First-principles data

[r2SCAN+rVV10] Ge(100)-(2×1):H with one H per dimer atom, etch step (*Ge)2(*GeH)GeH + HBr(g) → (*Ge)2(*GeH)GeBr + H2(g) (HBr replacing H), simulation cell of 1.28 nm² (remark: its k-points omit Γ, so the gap may be too wide): lowest unoccupied energy level of the slab relative to vacuum after the reaction step and removal of any gaseous product = -3.82 eV